{"formula": "CdZnO2(11-20)", "sg": "R3m", "case": "6.9 Å film", "xc": "DFT (PBEsol)", "conduction band minimum below the vacuum level [eV]": 4.9}
{"formula": "MnP2SnS6", "case": "atomically thin sheet", "xc": "r2SCAN meta-GGA", "harmonic average of the effective mass of holes over crystal directions [mₑ]": 0.650, "largest atomic spin magnetic moment [μ_B]": 4.300}